At the r²SCAN+rVV10, for the best-conducting or the mean polarisation level, the Th-Sn compound ThSn2 (Cmcm, #63) (remark: above a zero of ε1 at 2.32 eV that is too damped to count) shows an energy of the lowest-lying plasmon mode for the most conducting or the mean polarization of 14.02 eV.
At the r²SCAN+rVV10 level, Al2GeTe (I-42d, #122) shows a Δω = ω(compressed) − ω0 of the highest Raman-active mode at 1% linear compression of 13.2 cm⁻¹.
At the r2SCAN level, t-ZrO2 (temperature: 300) shows a c-axis κ_lat at 300 K from first-principles Boltzmann transport (r²SCAN) of 4.28 W/(m K). When it is measured, the thermal conductivity is 2.5 W/(m K) (tetragonal, ceramic, 293 K, Y2O3-stabilised (Y-TZP)).
According to r2SCAN, CuAlTeS (Cc, #9) has a LTC in the direction of easiest heat flow at 300 K from the phonon Boltzmann equation at the r2SCAN level of 7.98 W/(m K).